Calculated properties

[DFT (r2SCAN)] orthorhombic W₃Nb₃Ta₄ (Amm2, No. 38) (remark: doubtful): excess enthalpy over a mechanical mixture of I4/mmm Ta₂W₃ and I4/mmm Ta₂Nb₃ = 14.62 meV per atom